DFT results

formula & space group & theory & remark & m_e* [m_0] \\
\hline
Al₂As₂In₄P₃Sb & R3, No. 146 & PBEsol & doubtful: the gap is so narrow that the bands may be inverted & 0.06 \\
Ca₂Cl₂O & P3̄m1, No. 164 & HISS & - & 0.81 \\